DFT results

At the hybrid DFT (HSE06) level, a freestanding sheet of PbCdI₄ in P2/m (2 ML) shows an electron affinity of 3.6 eV.

At the PBEsol+D3 level, a neutral Zn-on-In antisite (4-fold site) in rhombohedral ZnIn2S4 in R3m (28-atom cell, from the pure elements) (remark: doubtful: it includes the strain energy of another functional's geometry) shows an E$_{f}$ of 0.0 eV.

According to HSEsol, a N dopant on an O site (site 5 of 5) in ordered Mg$_{0.2}$Zn$_{0.8}$O in Cm (6.67% N) has a total spin magnetic moment of the cell of 1 Bohr magnetons and a highest spin moment of any atom of 0.415 Bohr magnetons.

At the DFT (r2SCAN) level, a neutral S-site vacancy (next to 2 Hf and 1 Sn) in a sheet of Hf$_{3}$SnSe$_{2}$S$_{6}$ (36-atom cell) (remark: doubtful) shows an electron affinity of 5.3 eV.

According to DFT-PBE, Hf4AgIn in C2/m has a mean atomic volume of 22 A^3/atom.

According to SCAN, a (110) slab of tiemannite (mercuric selenide) (8.7 Å film) has a valence band maximum below the vacuum level of 5.5 eV. When HgSe (F-43m) is measured, the ionisation energy is 5.8 eV (photoelectric threshold).

According to DFT-PBE, the zinc-blende ZnS (110) surface (7.7 Å film) has an average nearest-neighbor distance of 2.296 angstrom, a vertical distance between the film's topmost and bottommost nuclei of 6.069 angstrom and a minimum interatomic distance of 2.279 angstrom.

According to DFT-PBEsol, the Hf$_{2}$TiC$_{3}$ (010) surface in Immm (9.0 Å film) has a surface energy σ of 1.9 J m-2.

According to GFN1-xTB (tight binding), a Ga dopant on a Si site (3-fold site) in Si$_{2}$CGe in P6$_{3}$mc (25% Ga) has a density of states within about 0.4 eV of the Fermi energy of 0.214 states/eV per atom.

According to PET-OMat-S (machine-learned potential), Cs2SnI4Cl2 in I4/mmm has a Γ-point frequency of the computational cell's topmost phonon branch of 255.7 cm-1 and a Cs$_{2}$SnI$_{6}$–Cs$_{2}$SnCl$_{6}$ mixing energy (Fm$\bar{3}$m endmembers as reference) of 16.24 meV per atom.

According to DFT-PBE, C substituting for N (site 1 of 4) in Hf5ZrN6 in P2/m (8.33% C) has a density of states within about 0.4 eV of the Fermi energy of 0.287 states/eV per atom.

According to DFT-PBEsol, Se substituting for S in Be5O4S in R3m (1 in 4) has a calculated maximum gap around the Fermi energy of 0.272 eV and a calculated gap between the highest occupied and lowest unoccupied levels of 0.272 eV.

According to DFT-PBEsol, Ga4Sb2AsP in P-42m has a longitudinal wave velocity of the polycrystalline aggregate of 4.593 km/s, a v$_{t}$ (polycrystal) of 2.654 km/s and an elastic-constant Debye temperature T$_{D}$ of 300.8 K.

According to DFT-PBE, Ga$_{6}$P$_{5}$As in C2 (remark: without LO-TO splitting) has an ω$_{max}$(Γ) of 367 cm-1.

At the PBEsol0 level, La3YO6 in R-3 shows a calculated bandgap energy of 6.0 eV.

According to DFT-PBEsol, the AuInSn (11$\bar{2}$0) surface in R$\bar{3}$m (7.0 Å film) has an average nearest-neighbor distance of 2.806 angstrom, a vertical distance between the film's topmost and bottommost nuclei of 4.918 angstrom and a minimum interatomic distance of 2.758 angstrom.

According to DFT-PBEsol, the (11-20) surface of KYS2 in R-3m (8.1 Å film) (remark: doubtful: it includes the strain energy of another functional's geometry) has a surface energy σ of 0.7 J m-2.

At the SevenNet-l3i5 (machine-learned potential) level, the (001) surface of Ga2Ge2O7 in C2/c (4.6 Å film) shows a surface energy σ of 0.9 J m-2.

According to PBEsol+D3(BJ), the (100) surface of SnSiO4 in P-421m (4.5 Å film) has a calculated minimum direct band gap of 2.631 eV.

At the DFT-PBEsol level, the (100) surface of Si3Ge2Sn in Imm2 (8.1 Å film, hydrogen-capped) shows an electron affinity of 3.7 eV.

According to DFT (r2SCAN), the (11-20) surface of CdHgSSe in P3m1 (4.2 Å film) has an average nearest-neighbor distance of 2.494 angstrom, a vertical distance between the film's topmost and bottommost nuclei of 2.713 angstrom and a minimum interatomic distance of 2.456 angstrom.

At the DFT (LDA) level, InBP$_{2}$ in P3m1 (remark: doubtful: the average over energy may be far from the value at the Fermi level itself, and can even change the other way) shows a density of states within about 0.4 eV of the Fermi energy of 0.122 states/eV per atom.

According to DFT-PBE, Ba$_{3}$Zr$_{2}$TiO$_{9}$ in P$\bar{3}$m1 has a ΔE$_{f}$ of -3.3 eV/atom.

At the DFT-PBE level, Cs$_{2}$KScH$_{6}$ in Fm$\bar{3}$m shows a ΔE$_{f}$ of -0.3 eV/atom.